Simulation summary

crystal; space group; theory; result
F6 Rb3 Y1; Fm-3m, no. 225; r²SCAN; formation enthalpy -3.50 eV per atom
FeTaO4 (iron(III) tantalate); Cmmm, no. 65; r2SCAN+U; "3d orbital population per Fe atom (occupied states) 5.6; DOS-weighted average of E − E_VBM over occupied Fe 3d states -5.85 eV; 5d orbital population per Ta atom (occupied states) 2.3; DOS-weighted average of E − E_VBM over occupied Ta 5d states -4.23 eV; 2p orbital population per O atom (occupied states) 5.0; DOS-weighted average of E − E_VBM over occupied O 2p states -2.87 eV"